DFT results

According to DFT (PBEsol), the (010) surface of HfNiGeSi (space group P21/m) (7.3 Å film) has a mean nearest-neighbour distance of 2.386 Å, a geometric slab thickness excluding atomic radii of 5.484 Å and a shortest interatomic contact of 2.215 Å.

According to rVV10, boron substituting for silicon (site 4 of 4) in SiSn (space group P1, No. 1) (1 in every 16 substituted) has a mean density of states in a window of roughly ±0.4 eV centred on E_F of 0.128 states/eV per atom.